## amorphous HfO2 bearing F, in a rearranged configuration, recoil ejection of O from the surface, momentum imparted along the outward normal to O lying 3.15 Å below the uppermost atom and held to the surface by 3 O-Hf bonds, 1.19 nm² surface cell at 0 K
r2SCAN molecular dynamics results
remark: not checked against measurements; a learned potential made the glass
outward E_kin of O after escape (estimate for 10.84 eV recoil): 0.38 eV
outward E_kin of O after escape (estimate for 13.77 eV recoil): 3.54 eV